According to HSE06, CrSi2 (#70) (biaxially strained by +1% in the (001) plane) has a lowest optical phonon at the zone centre (negative if imaginary) of 188.7 cm⁻¹.